DFT results

InScGaB2N5 [Cm] was studied in DFT (PBEsol), where its mean electron effective mass equals 0.48 m_e.
Sr2Pb [Fm-3m] was studied in WC, where its mean electron effective mass equals 0.10 m_e.
Within DFT (PBEsol), gallium antimonate (GaSbO4) [F-43m] is found to have a mean electron effective mass of 0.29 m_e.
Within DFT (PBEsol), BaSrPb2O6 [Imm2] is found to have a mean electron effective mass of 0.45 m_e.
Al4N3P [Cm] was studied in hybrid DFT (HSE06), where its mean electron effective mass equals 0.31 m_e.
Within hybrid DFT (HSE06), rubidium dichloroiodate (RbICl2) [R-3m] is found to have a mean electron effective mass of 0.86 m_e.
Na3InI3Cl3 [P1] was studied in DFT (r2SCAN), where its mean electron effective mass equals 0.74 m_e.
Within DFT (r2SCAN), KVOBr3Cl [P1] (remark: doubtful) is found to have a mean electron effective mass of 3.28 m_e.
Within DFT (LDA), Mg2Zn2HfSnO8 [C2/m] is found to have a mean electron effective mass of 0.30 m_e.
ZnAlGaSe2STe [P1] was studied in DFT (r2SCAN), where its mean electron effective mass equals 0.22 m_e.
Within DFT (PBEsol), Mg4TaNbN6 [C2] is found to have a mean electron effective mass of 0.60 m_e.
MgIn2Se2Te2 [P1] was studied in DFT (LDA), where its mean electron effective mass equals 0.11 m_e.
SrCdAsI [R-3m] was studied in DFT (LDA), where its mean electron effective mass equals 0.11 m_e.
Within DFT (LDA), Cd4Zn4S5Se3 [P3m1] is found to have a mean electron effective mass of 0.09 m_e.
Within DFT (r2SCAN), Na2TeSOF4 [Cm] is found to have a mean electron effective mass of 0.92 m_e.
Within SOGGA, KRb3Tl2I6 [C2] (remark: doubtful) is found to have a mean electron effective mass of 0.41 m_e.
Within GAM, Mg3Al2O6 [R3m] is found to have a mean electron effective mass of 0.37 m_e.
Ba3Cu2Cd2As4 [P-3m1] was studied in DFT (r2SCAN), where its mean electron effective mass equals 0.53 m_e.
Mg2BeHgZn2S6 [C2] was studied in DFT (r2SCAN), where its mean electron effective mass equals 0.25 m_e.
CsBrF2 [P63/mmc] was studied in hybrid DFT (HSE06), where its mean electron effective mass equals 0.99 m_e.
Na2SrSnCl6 [R3] was studied in DFT (r2SCAN), where its mean electron effective mass equals 1.35 m_e.
Within WC, RbSnS2F [P21/m] is found to have a mean electron effective mass of 0.58 m_e.
Within DFT (r2SCAN), Sn2ClF5 [I4mm] is found to have a mean electron effective mass of 0.52 m_e.
Within DFT (r2SCAN), BeHgZnSe3 [Imm2] is found to have a mean electron effective mass of 0.12 m_e.